First-principles data

HgCl$_{2}$ [Fm$\bar{3}$m]; rVV10 (remark: doubtful: it includes the strain energy of another functional's geometry); energy relative to the Pnma structure 184.5 meV/atom
HgO [P6$_{3}$mc]; WC (remark: doubtful: it includes the strain energy of another functional's geometry); energy relative to the Pnma structure 140.6 meV/atom
HfSi [F$\bar{4}$3m]; DFT-LDA; energy relative to the Pnma structure 1525 meV/atom
FeAl [R$\bar{3}$m]; AM05 (remark: not the ground state; doubtful: it includes the strain energy of another functional's geometry); energy relative to the Pnma structure 129.2 meV/atom
VS [Fm$\bar{3}$m]; SevenNet-0 (machine-learned potential) (remark: not the ground state); energy relative to the Pnma structure 344.1 meV/atom
CsPbBr$_{3}$ [I4/mcm]; r²SCAN-L; energy relative to the Pnma structure 12.89 meV/atom
OF$_{2}$ [P4$_{2}$/mnm]; TPSS (remark: doubtful: it includes the strain energy of another functional's geometry); energy relative to the Pnma structure 512.8 meV/atom